Crystal; Symmetry; System; Functional; Excess energy per unit surface area vs. the bulk and free H2 molecules [J m-2]
hexagonal ordered Si0.5Ge0.5 (10-10); P63mc; H-capped slab of thickness 6.8 Å; r²SCAN; 0.211
Ge (germanium); -; (111) surface plane, H-capped slab of thickness 13.0 Å; LDA; 0.278